First-principles data

r²SCAN+rVV10 run on hexafluoroacetylacetone (enol) adsorbed on fluorinated rutile SnO2(110), with 4.7 terminal F and 4.7 bridging F per nm², coverage 0.78 per nm², intact (remark: the gap nearly closes, so it's sensitive to the cell and method) finished: shortest H···F hydrogen-bond distance (adsorbate O-H donor) = 2.02 Å, largest change in oxygen-hydrogen bond length on adsorption = -0.022 Å
r²SCAN+rVV10 run on XeF2 on Si(100)-(2×1) bearing a NH2–H pair on every dimer in the same-side (non-alternating) arrangement along the row, molecular adsorption, coverage 0.85 nm⁻² (remark: at best metastable, as a reacted form is lower in r2SCAN+rVV10) finished: shortest N-H···F hydrogen bond length, from surface H to acceptor F = 2.15 Å, largest change in xenon-fluorine bond length on adsorption = 0.013 Å
r²SCAN+rVV10 run on CO2 adsorbed on GaN(0001) with OH on 3/4 of the top Ga atoms and H2O on the remaining 1/4, molecular adsorption, coverage 0.95 nm⁻² (remark: the slab has an unscreened polarization field; the surface is metastable, as it has a lower form; at best metastable, as a reacted form is lower in r2SCAN+rVV10) finished: closest H···O hydrogen-bonding contact, surface O-H as donor = 2.08 Å, largest change in carbon-oxygen bond length on adsorption = 0.003 Å
r²SCAN+rVV10 run on WOCl4 adsorbed on TiN(111), with a full layer of NH in the places of the next N, coverage 1.08 per nm², intact (remark: an idealized termination) finished: shortest N-H···Cl hydrogen bond length, from surface H to acceptor Cl = 2.47 Å, largest change in tungsten-chlorine bond length on adsorption = 0.075 Å, largest change in tungsten-oxygen bond length on adsorption = -0.004 Å
r²SCAN+rVV10 run on HNMe2 adsorbed on zinc-blende ZnS(110), with one H2S for each top Zn, a third of them split into SH and H, coverage 0.82 per nm², intact (remark: the surface is metastable, as it has a lower form; at best metastable, as a reacted form is lower in r2SCAN+rVV10) finished: shortest H···S hydrogen-bond distance (adsorbate N-H donor) = 2.62 Å
r²SCAN+rVV10 run on SiMe2(NMe2)2 adsorbed on hydroxylated bixbyite In2O3(111), with 3.4 bridging OH per nm², molecular adsorption, coverage 0.56 nm⁻² finished: shortest O-H···N hydrogen bond length, from surface H to acceptor N = 1.75 Å, largest change in silicon-nitrogen bond length on adsorption = 0.042 Å, largest change in carbon-nitrogen bond length on adsorption = 0.025 Å, largest change in silicon-carbon bond length on adsorption = -0.018 Å
r²SCAN+rVV10 run on HBr adsorbed on α-cristobalite SiO2(101) with 4.9 OCH3 per nm², coverage 0.61 per nm², intact (remark: distant slab atoms move, so it may depend on the cell's size; at best metastable, as a reacted form is lower in r2SCAN+rVV10) finished: shortest H···O hydrogen-bond distance (adsorbate Br-H donor) = 1.71 Å, largest change in bromine-hydrogen bond length on adsorption = 0.051 Å